{"compound": "NbWSe3Te", "space_group": "Pm", "system": "P dopant on a Se site (site 4 of 6), 8.33% P", "method": "PBE+D3(BJ)", "density of states within about 0.4 eV of the Fermi energy [states/eV per atom]": 0.416}
{"compound": "CuNiAl2", "space_group": "P4/mmm", "method": "DFT-r2SCAN", "density of states within about 0.4 eV of the Fermi energy [states/eV per atom]": 0.237}
{"compound": "purple plague (Al2Au)", "space_group": "Fm-3m", "system": "Zn substituting for Au, 1 in 8", "method": "DFT-PBEsol", "density of states within about 0.4 eV of the Fermi energy [states/eV per atom]": 0.272}
{"compound": "BaPb", "space_group": "P21/m", "method": "DFT-r2SCAN", "density of states within about 0.4 eV of the Fermi energy [states/eV per atom]": 0.408}
{"compound": "ScTaPd6", "space_group": "P4/mmm", "system": "Cd dopant on a Sc site, 1 in 4", "method": "DFT-PBEsol", "density of states within about 0.4 eV of the Fermi energy [states/eV per atom]": 0.141}
{"compound": "C54 TiSi2", "space_group": "Fddd", "system": "Nb substituting for Ti, 1 in 12", "method": "DFT-PBEsol", "density of states within about 0.4 eV of the Fermi energy [states/eV per atom]": 0.334}
{"compound": "MoN", "space_group": "P63/mmc", "system": "neutral B interstitial, 32-atom cell", "method": "DFT-PBEsol", "density of states within about 0.4 eV of the Fermi energy [states/eV per atom]": 0.451}
{"compound": "AlNb2", "space_group": "P63/mmc", "method": "DFT-PBEsol", "density of states within about 0.4 eV of the Fermi energy [states/eV per atom]": 0.728}
{"compound": "Hf5Zr", "space_group": "P-6m2", "method": "DFT-PBEsol", "density of states within about 0.4 eV of the Fermi energy [states/eV per atom]": 0.891, "enthalpy of mixing ΔH_mix with respect to pure P6/mmm zirconium and P6/mmm hafnium [meV atom⁻¹]": -11.23}
{"compound": "ZnInAl3", "space_group": "P-1", "method": "DFT-r2SCAN", "density of states within about 0.4 eV of the Fermi energy [states/eV per atom]": 0.369}
{"compound": "SnSeTe", "system": "As dopant on a Se site in a sheet, 14.3% As", "method": "DFT-PBEsol", "density of states within about 0.4 eV of the Fermi energy [states/eV per atom]": 0.396}
{"compound": "rutile RuO2", "method": "DFT-PBEsol", "density of states within about 0.4 eV of the Fermi energy [states/eV per atom]": 0.686}